First-principles data

Q: What does rev-vdW-DF2 give for the reaction BH3* → BH2* + H* on Ir(111) precovered with 3.1 acac per nm² (1.61 nm² cell, acac: acetylacetonate) (remark: this method missed its lab check on clean surfaces' barriers; the layer has a lower arrangement that the search missed; the search may have missed a lower arrangement of the layer; no saddle was found on the path; the clean surface's cell may differ in width; the clean surface's value is doubtful; further bonds break past the saddle; the top lies below the separated reactants or products)?
A: The energy of the proposed path's top less that on the clean surface, both relative to the gas is 0.44 eV.